InGa3As4 in Cm was studied in DFT (PBE), where its average As-site bond length (4 nearest neighbors) equals 2.538 Å.